With TPSSh, we obtain for ordered Mg₀.₅Hg₀.₅S₀.₂₅Te₀.₇₅ (P3m1, trigonal) a computed bandgap of 0.32 eV.
Calculations on Ti2FeIr (P4/mmm) with mBEEF yield a magnetic moment of 0.19 μB per atom.
With DFT (PBEsol), we obtain for WFe₂Zn (P4/mmm, tetragonal) a density ρ of 12.08 g/cm³, a mean nearest-neighbor separation of 2.544 Å, a lattice constant a of 2.684 Å, a cell parameter along the c axis of 6.887 Å and an avg. NN distance at the Fe site (12 neighbors) of 2.603 Å.
Calculations on Ti₂RuNi₂Si₅ (I4mm, tetragonal) (I4mm ordering, 69% unlike pairs) with r2SCAN+rVV10 yield a formation enthalpy of -0.43 eV per atom.
With MACE-MPA-0 (machine-learned potential), we obtain for Cu₃AuS₂ (R32, rhombohedral) (remark: without LO-TO splitting) an ω_max(Γ) of 426 cm⁻¹.
With SCAN, we obtain for V₅Ge (Cmmm, orthorhombic) (remark: doubtful: it includes the strain energy of another functional's geometry) a formation enthalpy of -0.23 eV per atom.
Calculations on As₈Te₃ (R3̄m, rhombohedral) (under 1 GPa pressure) with r2SCAN+D3(BJ) yield a relative volume change of -2.529 %.
Calculations on ZrRuAs (P31m, trigonal) (keeping the ZrRuP lattice) with rSCAN yield a DOS near EF (about ±0.2 eV) of 0.600 states/eV per atom.
Calculations on H4Hg2P2BrCl (Pmm2) with rev-vdW-DF2 yield a formation enthalpy of -0.25 eV per atom.
Calculations on K₃AlF₆ (R3̄, rhombohedral) with hybrid DFT (HSE06) yield a computed bandgap of 8.74 eV.
With DFT (PBEsol), we obtain for Co₂Ga₃ (P3̄m1, trigonal) (uniaxially strained by -1% along [0001]) a DOS near EF (about ±0.2 eV) of 0.832 states/eV per atom, an elastic strain energy of 1.339 meV atom⁻¹ and a longitudinal stress in uniaxial tension (+) or compression (−) of -3.111 GPa.
Calculations on Ba₃ZnN₂O (P4/mmm, tetragonal) with DFT (r2SCAN) (remark: doubtful) yield a directional harmonic mean hole mass ⟨1/mh*⟩⁻¹ of 0.750 m₀.
Calculations on Rb₂CsNbO₄ (I4̄2m, tetragonal) with DFT (PBEsol) yield a volume of 24.5 Å³/atom.
With HSEsol, we obtain for Al₆Te₂Se₃S (P3m1, trigonal) (under biaxial strain of -1% in the (0001) plane) a conduction-band effective mass of 0.45 m₀.
With optB86b-vdW, we obtain for Ni₅Sn₂ (P4/mmm, tetragonal) a volume of 14.1 Å³/atom.
Calculations on InSnBi (Pnma, orthorhombic) (under biaxial strain of +1% in the (010) plane) with DFT (r2SCAN) yield a volume of 29.8 Å³/atom.
With hybrid DFT (HSE06), we obtain for Au₆PNbS₈ (P4̄m2, tetragonal) a computed bandgap of 1.04 eV.
With PBEsol+SOC, we obtain for MoCo₅Si₄ (P4/mmm, tetragonal) a magnetic moment of 0.22 μB per atom.
With DFT (LDA), we obtain for C6H4Br2O2Se (Pc) (at 1.5 GPa) (remark: doubtful) a conduction-band effective mass of 1.03 m₀.
Calculations on K₂CdGe (Cmcm, orthorhombic) (keeping the K₂CdSn lattice) with DFT (PBEsol) yield a Hill-averaged shear modulus GH of 6.27 GPa, a VRH-averaged elastic modulus E of 15.16 GPa, a ν (Hill average) of 0.209, a longitudinal sound speed in the polycrystalline material of 2.385 km s⁻¹, a transverse acoustic velocity vT in polycrystalline form of 1.447 km s⁻¹ and a Debye temperature from elastic constants of 143.5 K.
Calculations on BaGeV₂O₈ (P3̄m1, trigonal) with HSE12 yield a computed bandgap of 5.06 eV.
Calculations on NdMgPO (R3̄m, rhombohedral) with DFT (PBEsol) yield a lattice constant a of 4.047 Å, a cell parameter along the c axis of 30.91 Å, a density ρ of 4.897 g/cm³, a mean nearest-neighbor separation of 2.384 Å, a minimum first-shell coordination distance d_min of Mg of 2.474 Å and a maximum first-shell Mg–neighbour separation r_max of 2.994 Å.
With MS0, we obtain for LiBa₄Bi₃O₁₂ (Im3̄m, cubic) a computed bandgap of 1.16 eV.
Calculations on ScSiS3 (P-31m) with rVV10 yield a bulk modulus B of 35 GPa.